Calculated properties

[r2SCAN+D3(BJ)] Hf2TiSe6 (P-31m, No. 162), 2D slab, 1 ML: electron affinity = 5.2 eV
[DFT (LDA)] (11-20)-oriented CsLiZrF6 surface (P312, No. 149), 5.5-Å-thick slab: electron affinity = 2.1 eV
[hybrid DFT (HSE06)] (110)-oriented GaAl4N5 surface (I4/m, No. 87), 9.1-Å-thick slab: electron affinity = 2.3 eV
[r2SCAN+SOC] (110)-oriented WSb2S surface (C2/m, No. 12), 6.3-Å-thick slab: electron affinity = 4.5 eV
[hybrid DFT (HSE06)] (11-20)-oriented NaGeBiTe3 surface (P3m1, No. 156), 6.5-Å-thick slab: electron affinity = 3.9 eV
[DFT (LDA)] TlAsS2 (P-1), sheet, 1 layer: electron affinity = 3.8 eV
[hybrid DFT (HSE06)] ZrTi2SnSe8, V_Se[0] (next to 1 Sn and 2 Ti) in a sheet, 24-atom supercell (remark: doubtful): electron affinity = 5.1 eV
[DFT (r2SCAN)] Pt2Se3Te (P21/m, No. 11), 2D slab, 1 ML: electron affinity = 4.9 eV
[hybrid DFT (HSE06)] Ba2MgF6 (P-3m1), (10-10) surface, 9.9 Å film: electron affinity = 0.5 eV
[HSE12+SOC] (010)-oriented SrInClBr2 surface (P21/m, No. 11), 14.1-Å-thick slab: electron affinity = 2.0 eV
[r2SCAN+D4] (11-20)-oriented AuCuGa2O4 surface (P-6m2, No. 187), 6.0-Å-thick slab: electron affinity = 4.2 eV
[r2SCAN+D3(BJ)] Bi2O2ClBr (P4mm, No. 99), 2D slab, thickness of 2 layers (remark: doubtful): electron affinity = 4.7 eV
[hybrid DFT (HSE06)] (100)-oriented Na2CdGeO4 surface (I-4, No. 82), 10.3-Å-thick slab: electron affinity = 3.9 eV
[r2SCAN+D3(BJ)] W3Mo2S6Se4 (Cm, No. 8), 2D slab, 1 ML: electron affinity = 4.0 eV
[DFT (r2SCAN)] (100)-oriented Fr4RbBr5 surface (Immm, No. 71), 5.1-Å-thick slab: electron affinity = 1.1 eV
[DFT (PBEsol)] MgPb2S2Se (P-3m1), (10-10) surface, 14.0 Å film: electron affinity = 4.2 eV